HSE06 gives a complex of a substitutional indium impurity and a substitutional aluminum impurity in elemental silicon-I (total spin moment of 0 μB in the 0 charge state and 1 μB in the -1 charge state) (remark: from an extrapolated curve; such barriers missed their lab check, and real ones can be far lower) a classical barrier to electron trapping by the defect in charge state 0, from configuration-coordinate curves of 0.05 eV. one-shot HSE06 on r2SCAN+rVV10 orbitals and geometries gives a vacuum-separated Hf$_{0.5}$Zr$_{0.5}$O$_2$ (111) slab containing 6 cation layers and constructed from the monoclinic structure (space group P21/c) (Hf and Zr in alternate planes, bare, doped with 1 La for Hf and 1 interstitial H per 49 Å² cell, dopants in the second cation layer) (remark: not checked against measurements) a solution energy relative to hexagonal La$_2$O$_3$, H$_2$O and monoclinic HfO$_2$ of -0.088 eV per La. DD-PBE0 on HSE06 geometries gives Y on Al's site next to Y on Al's site in alpha-Al2O3 (R-3c) (charge +1, spin 1/2, about C1 symmetry, nucleus: Y with 9 O at 2.03 to 2.88 Å, part of the defect, 2.51 Å from the atom with the most spin) (remark: the isotropic part lacks core polarization) a ⁸⁹Y isotropic hyperfine coupling constant of 8.06 MHz and an Y-89 axial HFCC b (A∥ = a$_{iso}$ + 2b) of -0.89 MHz. r2SCAN gives boundary diffusion of the substitutional-Ta/Al-site-vacancy pair along the Σ3 (111) symmetric tilt boundary with [1-10] tilt axis in CsCl-type IrAl (remark: not checked against measurements) a segregation energy relative to the same defect in bulk IrAl (negative = favourable) of -0.35 eV. optB88-vdW//rev-vdW-DF2 gives the surface step SiH$_3$CH$_3$* → CH$_3$* + SiH$_3$* on Si-terminated tetragonal WSi$_2$(112) with a preadsorbed N(CH$_3$)$_2$ coverage of 4.0 nm⁻² (supercell area of 1.24 nm²) (remark: the same calculation in rev-vdW-DF2 missed its lab check on clean surfaces' barriers; the barrier may be too low, as DFT didn't follow the whole path) an E$_a$ from the adsorbed reactant of 1.82 eV, a reverse barrier height, E$_b$,rev, from products at infinite separation on the surface of 2.26 eV and an apparent activation energy relative to the gas-phase reactant of 1.42 eV. r2SCAN+rVV10 predicts that the ligand transfer O* + SOCl2 → O-SOCl* + Cl*, which hands Cl to a top Hf atom (originally bonded to 5 O) on bare a-HfO$_2$ (1.19 nm² supercell) (remark: not checked against measurements; one patch of a glass that a learned potential made; other bonds change too) has an energy of reaction, separated reactants to product of -3.68 eV. r2SCAN+rVV10//rev-vdW-DF2 gives RuCp2 adsorbed on Ru(10-15) precovered with 11.8 H per nm² (supercell area of 1.69 nm²) (remark: the same calculation in rev-vdW-DF2 missed its lab check on clean surfaces; an adsorbate's ring lies on the surface, and has nearly left its metal) a binding energy to the surface (negative if bound) of -2.59 eV. PBEsol on HSE06 geometries predicts that a complex of a phosphorus-on-nitrogen substitution and an iron-on-gallium substitution in alpha-gallium(III) nitride (charge -1, spin 2, about Cs symmetry, nucleus: Ga with 4 N at 1.90 to 1.96 Å, 3.27 Å from the atom with the most spin, mean of 2 alike) (remark: the isotropic part lacks core polarization) has an isotropic hyperfine parameter a(⁶⁹Ga) of 11.3 MHz and a Ga-69 dipolar hyperfine constant A$_{dip}$ (A∥ = A$_{iso}$ + 2A_dip) of 0.76 MHz.